First-principles data

formula	method	remark	result	experiment
IrGe4(0001) deposited on ZnRh2O4(111)	r²SCAN+rVV10	this method failed a lab check: work of separation	interface separation energy 2.64 J/m²	-
P-62m TaN(10-10) on F-43m InSb(110)	r²SCAN+rVV10	this method failed a lab check: work of separation	interface separation energy 1.72 J/m²	-
CuBSe2(110) deposited on cubic C(110)	r²SCAN+rVV10	-	interface separation energy 1.17 J/m²; interface dipole Δ -0.71 eV	-
Ag3PO4(110) deposited on Y3Al5O12(110)	r²SCAN+rVV10	-	interface separation energy 1.64 J/m²; interface dipole Δ -0.24 eV	-
I-42d SiO2(101) on P63/mmc MgMoN2(0001)	r²SCAN+rVV10	-	interface separation energy 1.40 J/m²; interface dipole Δ 2.89 eV	-
MoSe2(0001) deposited on InPO4(001)	r²SCAN+rVV10	-	interface separation energy 0.36 J/m²; interface dipole Δ -1.20 eV	-
orthorhombic BaTiO3(010) deposited on Sc4C3(110)	r²SCAN+rVV10	-	interface separation energy 1.85 J/m²; interface dipole Δ -0.30 eV	-
trigonal GeO2(10-11) deposited on GeSe(100)	r²SCAN+rVV10	-	interface separation energy 0.42 J/m²	-
NbAs(001) deposited on Ni3Si(100)	r²SCAN+rVV10	the work of separation and contact potential missed their lab checks	interface separation energy 4.20 J/m²; shortest film–substrate distance 2.31 Å; ΔΦ (NbAs relative to Ni3Si) -0.57 eV	-
SiO2(100) [I-42d] deposited on InGaP2(100) [zincblende (110)]	r²SCAN+rVV10	-	interface separation energy 0.87 J/m²; interface dipole Δ 0.10 eV	-
P63/mmc Tm(10-10) on I41/a SrMoO4(001)	r²SCAN+rVV10	this method failed a lab check: work of separation	interface separation energy 2.44 J/m²	-
Fm-3m ScB12(111) on I4/mmm TaNi2(110)	r²SCAN+rVV10	the work of separation and contact potential missed their lab checks	interface separation energy 5.31 J/m²; ΔΦ (ScB12 relative to TaNi2) 0.82 eV	-
Fd-3m Si(111) on I41/a NbO2(101)	r²SCAN+rVV10	-	interface separation energy 1.92 J/m²; interface dipole Δ 1.04 eV	-
SiO2(101) [P4_32_12] deposited on BaSiN2(010)	r²SCAN+rVV10	-	interface separation energy 1.52 J/m²; interface dipole Δ 3.21 eV	-
WSi2(001) deposited on In2O3(100)	r²SCAN+rVV10	this method failed a lab check: work of separation	interface separation energy 2.01 J/m²	-
Co2Al9(101) deposited on rhombohedral InSe(0001)	r²SCAN+rVV10	this method failed a lab check: work of separation	interface separation energy 0.66 J/m²	-
TaAs(001) deposited on Sr3BiN(100)	r²SCAN+rVV10	this method failed a lab check: work of separation	interface separation energy 0.85 J/m²	-
NbAs(001) deposited on LiF(100)	r²SCAN+rVV10	this method failed a lab check: work of separation	interface separation energy 0.28 J/m²	-
AlGaAs2(001) [zincblende (100)] deposited on NdN(100)	r²SCAN+rVV10	-	interface separation energy 1.49 J/m²	-
Mg3Sb2(0001) deposited on Si(111)	r²SCAN+rVV10	-	interface separation energy 1.45 J/m²; interface dipole Δ -1.57 eV	-
Rh(001) on C(0001) (graphite structure)	r²SCAN+rVV10	this method failed its lab check	work of interfacial separation per unit area 1.09 J/m²; min(W_sep, 2γ_metal) 1.09 J/m²	Rh on C (graphite): work of adhesion = 3.185 J/m² (2273 K, liquid metal, carbon-free melt, non-equilibrium contact)
I-42d SiO2(100) on Pm-3m ScF3(110)	r²SCAN+rVV10	-	interface separation energy 1.43 J/m²; interface dipole Δ -1.32 eV	-
cubic C(110) deposited on Sc2S3(001)	r²SCAN+rVV10	-	interface separation energy 0.94 J/m²; interface dipole Δ 0.81 eV	-
Cu2GeTe3(121) deposited on GaPO4(10-10)	r²SCAN+rVV10	this method failed a lab check: work of separation	interface separation energy 0.38 J/m²	-